1. tetragonal Ba2 O6 Sn1 Ti1 (P4/mmm), (110) plane strained biaxially by +0.5%: rigid-ion Morse (force field) strain-induced change in total energy 0.678 meV per atom, average in-plane normal stress (+ tensile, − compressive) 1.606 GPa
2. tetragonal Pd1 Rh1 (P4/mmm), uniaxially strained by -2.4% along [110]: MACE-MPA-0 (machine-learned potential) strain-induced change in total energy 3.456 meV per atom, applied uniaxial stress (σ > 0 for tension) -3.053 GPa
3. monoclinic C2 Hf1 Ta1 (P2/m), uniaxially strained by +3.6% along [100]: SevenNet-0 (machine-learned potential) strain-induced change in total energy 14.48 meV per atom, applied uniaxial stress (σ > 0 for tension) 11.09 GPa
4. B2 CoSi, (111) plane strained biaxially by +2.4%: PET-OMat-S (machine-learned potential) strain-induced change in total energy 11.68 meV per atom, average in-plane normal stress (+ tensile, − compressive) 7.172 GPa
5. Zn6WTeN8 (Pm), +1.2% uniaxial strain along [001]: SevenNet-l3i5 (machine-learned potential) strain-induced change in total energy 0.844 meV per atom, applied uniaxial stress (σ > 0 for tension) 1.770 GPa
6. orthorhombic B2 Co1 Mn1 (Pmn2$_1$), uniaxially strained by -2.4% along [001]: CHGNet 0.3.0 (machine-learned potential) strain-induced change in total energy 1.815 meV per atom, applied uniaxial stress (σ > 0 for tension) -3.367 GPa
7. PtPdGeSi (Pmn21), +1% uniaxial strain along [001]: PET-OMat-S (machine-learned potential) strain-induced change in total energy 0.556 meV per atom, applied uniaxial stress (σ > 0 for tension) 1.147 GPa
8. anti-Ruddlesden-Popper Ba$_4$Sb$_2$O (I4/mmm), uniaxially strained by -3% along [110]: DFT-r2SCAN strain-induced change in total energy 7.088 meV per atom, applied uniaxial stress (σ > 0 for tension) -2.047 GPa
9. Si-XII, uniaxially strained by -0.5% along [0001]: PET-OMAD-S (machine-learned potential) strain-induced change in total energy 0.203 meV per atom, applied uniaxial stress (σ > 0 for tension) -0.687 GPa
10. trigonal Mg2 O3 Zn1 (P$\bar{3}$m1), (0001) in-plane biaxial strain of -2.4%, no out-of-plane cell relaxation: DFT-PBEsol strain-induced change in total energy 15.60 meV per atom, average in-plane normal stress (+ tensile, − compressive) -11.24 GPa
11. rhombohedral In4 S1 Se3 (R3m), (0001) plane strained biaxially by -1.6%: PBE+D3(BJ) (remark: doubtful) strain-induced change in total energy 3.517 meV per atom
12. orthorhombic O6 Sc1 Sr2 Ta1 (Pmm2), uniaxially strained by +1.5% along [100], zero transverse strain: PET-OMat-S (machine-learned potential) strain-induced change in total energy 2.827 meV per atom, applied uniaxial stress (σ > 0 for tension) 4.344 GPa
13. Pt6GeSi2 (P-6), +1.5% biaxial strain in the (0001) plane: PET-OMat-S (machine-learned potential) strain-induced change in total energy 4.940 meV per atom, average in-plane normal stress (+ tensile, − compressive) 3.310 GPa
14. hexagonal Gd2O3 (P-3m1), -1% biaxial strain in the (0001) plane: SevenNet-l3i5 (machine-learned potential) strain-induced change in total energy 2.376 meV per atom, average in-plane normal stress (+ tensile, − compressive) -2.672 GPa
15. tetragonal Au2 La1 Mn1 (P4/mmm), (001) plane strained biaxially by -1%: PET-OMat-S (machine-learned potential) strain-induced change in total energy 0.956 meV per atom, average in-plane normal stress (+ tensile, − compressive) -0.707 GPa
16. TiNbCo6 (P-6m2), +1.5% shear strain between [0001] and [1-100]: MACE-MPA-0 (machine-learned potential) strain-induced change in total energy 0.497 meV per atom, shear component of the stress tensor 0.882 GPa
17. B3 BeSe, uniaxially strained by -3.6% along [111]: GFN1-xTB (tight binding) strain-induced change in total energy 14.28 meV per atom, applied uniaxial stress (σ > 0 for tension) -7.574 GPa
18. hexagonal Co6 Ge6 Ti1 (P6/mmm), (0001) plane strained biaxially by -1.5%: MACE-MPA-0 (machine-learned potential) strain-induced change in total energy 7.005 meV per atom, average in-plane normal stress (+ tensile, − compressive) -5.848 GPa
19. tetragonal Bi1 Ni2 Y5 (I4/mcm), (001) plane strained biaxially by -1.2%: DFT-PBEsol strain-induced change in total energy 1.192 meV per atom, average in-plane normal stress (+ tensile, − compressive) -0.648 GPa
20. AlB3P4 (P-43m), +1.5% uniaxial strain along [111]: DFT-PBE strain-induced change in total energy 2.626 meV per atom, applied uniaxial stress (σ > 0 for tension) 3.987 GPa
21. orthorhombic Co1 Ni1 Pt2 (Cmmm), (010) plane strained biaxially by +2%: EAM (force field) strain-induced change in total energy 4.187 meV per atom, average in-plane normal stress (+ tensile, − compressive) 2.556 GPa
22. Zn4SSe2Te (Pmm2), -1% uniaxial strain along [100]: Stillinger-Weber (force field) strain-induced change in total energy 0.761 meV per atom, applied uniaxial stress (σ > 0 for tension) -1.020 GPa
23. wurtzite LiCl, uniaxially strained by -0.8% along [0001]: DFT-PBE strain-induced change in total energy 0.146 meV per atom, applied uniaxial stress (σ > 0 for tension) -0.210 GPa
24. trigonal Cr1 N3 Nb1 Ti1 (P3m1), (0001) plane strained biaxially by -1%: PET-OMat-S (machine-learned potential) strain-induced change in total energy 2.460 meV per atom, average in-plane normal stress (+ tensile, − compressive) -4.000 GPa
25. Hf3C2N (C2/m), +2.25% biaxial strain in the (010) plane: PET-OMAD-S (machine-learned potential) strain-induced change in total energy 18.58 meV per atom, average in-plane normal stress (+ tensile, − compressive) 10.86 GPa
26. In3GaTe4 (P3m1), +1% biaxial strain in the (0001) plane: PBE+D3(BJ) strain-induced change in total energy 1.224 meV per atom, average in-plane normal stress (+ tensile, − compressive) 0.542 GPa
27. orthorhombic Sb2 Se3 (Pnma), (100) plane strained biaxially by +1%: PET-OMAD-S+D3(BJ) (machine-learned potential) strain-induced change in total energy 1.405 meV per atom, average in-plane normal stress (+ tensile, − compressive) 0.895 GPa
28. HgMnSSe (Cm), +4.5% biaxial strain in the (001) plane: PET-OMat-S (machine-learned potential) (remark: doubtful) strain-induced change in total energy 24.89 meV per atom, average in-plane normal stress (+ tensile, − compressive) 3.230 GPa
29. Cr3Si-type Mo$_3$Pt, uniaxially strained by -1.6% along [111]: MACE-MPA-0 (machine-learned potential) strain-induced change in total energy 1.880 meV per atom, applied uniaxial stress (σ > 0 for tension) -2.402 GPa
30. SiO2 (P6222), -0.75% uniaxial strain along [0001]: non-SCC DFTB (tight binding) strain-induced change in total energy 0.225 meV per atom, applied uniaxial stress (σ > 0 for tension) -0.723 GPa
31. monoclinic As1 Ga1 In1 P1 (Cm), (001) in-plane biaxial strain of +3%, no out-of-plane cell relaxation: DFT-PBE strain-induced change in total energy 17.84 meV per atom, average in-plane normal stress (+ tensile, − compressive) 3.619 GPa
32. orthorhombic Al4 As1 P2 Sb1 (Pmm2), (010) plane strained biaxially by -1%: DFT-PBEsol strain-induced change in total energy 2.241 meV per atom, average in-plane normal stress (+ tensile, − compressive) -1.506 GPa